Computed values

Calculations on CuZr [Cm] with DFT-PBE (remark: doubtful: it includes the strain energy of another functional's geometry) yield a formation energy per atom of -0.1 eV/atom. Calculations on ordered Zr0.5Ti0.5N [P4/mmm] with DFT-PBE yield a near-Fermi-level density of states (DOS, window half-width ≈ 0.2 eV) of 0.429 states/eV per atom, an avg. Fermi velocity vF of 7.140 10⁵ m/s and a relative total energy (C2/m phase taken as zero) of 14.09 meV/atom. Calculations on YSc2AlN4 [I4/mmm] with DFT-PBEsol yield a formation energy per atom of -1.7 eV/atom. With DFT-PBEsol, we obtain for Sc3BSn [Pm-3m] (using the Sc3BPb cell parameters) a G_VRH of 70.67 GPa, an E_VRH of 165.2 GPa, an elastic constant C11 of 198.4 GPa, an elastic constant C12 of 25.67 GPa, an elastic constant C44 of 61.78 GPa and a Poisson's ratio from the Hill-averaged bulk and shear moduli of 0.169. With DFT-PBE, we obtain for FeIrPt2 [Fm-3m] a near-Fermi-level density of states (DOS, window half-width ≈ 0.2 eV) of 1.225 states/eV per atom, an avg. Fermi velocity vF of 2.939 10⁵ m/s, a spin polarisation of the electronic states near the Fermi level of -6.82 % and a largest local spin magnetic moment μ_spin of 3.095 μB. With PET-OMat-S (machine-learned potential), we obtain for Hf2TiN3 [P2/m] a formation energy per atom of -1.8 eV/atom. With PBE+D3(BJ), we obtain for ScSb3SeTe5 [Pm] an average Sc-site bond length (6 nearest neighbors) of 2.897 Å. With MACE-MPA-0+D3(BJ) (machine-learned potential), we obtain for LaScTa2O8 [Cm] ((001) in-plane biaxial strain of +1.5%, no out-of-plane cell relaxation) an elastic strain energy of 5.050 meV/atom and a mean biaxial stress (tension positive) of 3.870 GPa.